Calculations on N on O's site next to a vacancy of O in α-Al2O3 in R-3c with HSE06 yield an association energy for N_O[+2] + Va_O[+2] -> (N_O–Va_O)[+4] (positive means attraction) of -0.22 eV, an association energy for N_O[+1] + Va_O[+2] -> (N_O–Va_O)[+3] (positive means attraction) of 0.18 eV, an association energy for N_O[0] + Va_O[+2] -> (N_O–Va_O)[+2] (positive means attraction) of 0.43 eV, an association energy for N_O[-1] + Va_O[+2] -> (N_O–Va_O)[+1] (positive means attraction) of 1.47 eV, an association energy for N_O[-1] + Va_O[+1] -> (N_O–Va_O)[0] (positive means attraction) of 0.85 eV and an association energy for N_O[-1] + Va_O[0] -> (N_O–Va_O)[-1] (positive means attraction) of 0.24 eV.

With PBE0, we obtain for a vacant oxygen site neighboring hafnium-site lanthanum (Va_O–La_Hf) in HfO2 in Pca21 an association energy for La_Hf[0] + Va_O[+2] -> (La_Hf–Va_O)[+2] (positive means attraction) of 0.97 eV, an association energy for La_Hf[-1] + Va_O[+2] -> (La_Hf–Va_O)[+1] (positive means attraction) of 1.32 eV, an association energy for La_Hf[-1] + Va_O[+1] -> (La_Hf–Va_O)[0] (positive means attraction) of 1.10 eV, an association energy for La_Hf[-1] + Va_O[0] -> (La_Hf–Va_O)[-1] (positive means attraction) of 0.36 eV and an association energy for La_Hf[-1] + Va_O[-2] -> (La_Hf–Va_O)[-3] (positive means attraction) of 0.43 eV.

Calculations on F on O's site next to Y on Zr's site in ZrSiO4 in I41/amd with r2SCAN (remark: the host may rearrange around F_O–Y_Zr(-2); the host may rearrange around F_O(-1)) yield an association energy for F_O[-1] + Y_Zr[-1] -> (F_O–Y_Zr)[-2] (positive means attraction) of -0.12 eV.

Calculations on F on O's site next to N on O's site in rutile SnO2 in P42/mnm with PBE0 yield an association energy for F_O[+1] + N_O[0] -> (F_O–N_O)[+1] (positive means attraction) of 0.14 eV and an association energy for F_O[+1] + N_O[-1] -> (F_O–N_O)[0] (positive means attraction) of 0.73 eV.

Calculations on C on N's site next to interstitial Ga in wurtzite GaN in P63mc with HSE06 yield an association energy for C_N[-1] + Ga_i[+3] -> (C_N–Ga_i)[+2] (positive means attraction) of 2.22 eV and an association energy for C_N[-1] + Ga_i[+1] -> (C_N–Ga_i)[0] (positive means attraction) of 1.30 eV.

With PBE0, we obtain for aluminum-site titanium neighboring aluminum-site beryllium (Ti_Al–Be_Al) in AlN an association energy for Be_Al[0] + Ti_Al[+1] -> (Be_Al–Ti_Al)[+1] (positive means attraction) of 0.09 eV, an association energy for Be_Al[-1] + Ti_Al[+1] -> (Be_Al–Ti_Al)[0] (positive means attraction) of 0.69 eV, an association energy for Be_Al[-1] + Ti_Al[0] -> (Be_Al–Ti_Al)[-1] (positive means attraction) of 0.18 eV and an association energy for Be_Al[-1] + Ti_Al[-1] -> (Be_Al–Ti_Al)[-2] (positive means attraction) of -0.43 eV.

With r2SCAN, we obtain for a cobalt interstitial defect neighboring a substitutional carbon atom (Co_i–C_Si) in Si an association energy for C_Si[0] + Co_i[+1] -> (C_Si–Co_i)[+1] (positive means attraction) of -0.17 eV and an association energy for C_Si[0] + Co_i[0] -> (C_Si–Co_i)[0] (positive means attraction) of 0.40 eV.

With r2SCAN, we obtain for carbon-site oxygen neighboring silicon-site arsenic (O_C–As_Si) in 4H-SiC an association energy for As_Si[+1] + O_C[+2] -> (As_Si–O_C)[+3] (positive means attraction) of -1.54 eV, an association energy for As_Si[+1] + O_C[+1] -> (As_Si–O_C)[+2] (positive means attraction) of 0.44 eV and an association energy for As_Si[+1] + O_C[0] -> (As_Si–O_C)[+1] (positive means attraction) of 2.13 eV.

Calculations on zirconium-site silicon neighboring zirconium-site lanthanum (Si_Zr–La_Zr) in monoclinic ZrO2 in P21/c with HSE06 (remark: the host may rearrange around La_Zr–Si_Zr(+2); the host may rearrange around La_Zr(+1)) yield an association energy for La_Zr[+1] + Si_Zr[+1] -> (La_Zr–Si_Zr)[+2] (positive means attraction) of 0.82 eV.

With PBE0, we obtain for As on Si's site next to P on Si's site in α-quartz SiO2 in P3221 (remark: the host may rearrange around As_Si–P_Si(0)) an association energy for As_Si[-1] + P_Si[+1] -> (As_Si–P_Si)[0] (positive means attraction) of 1.95 eV.

With PBE0, we obtain for zinc-site magnesium neighboring zinc-site indium (Mg_Zn–In_Zn) in ZnO an association energy for In_Zn[+1] + Mg_Zn[0] -> (In_Zn–Mg_Zn)[+1] (positive means attraction) of 0.00 eV.

With r2SCAN, we obtain for a hydrogen interstitial defect neighboring a hydrogen interstitial defect (H_i–H_i) in ZnTe an association energy for H_i[-1] + H_i[+1] -> (H_i–H_i)[0] (positive means attraction) of 2.56 eV.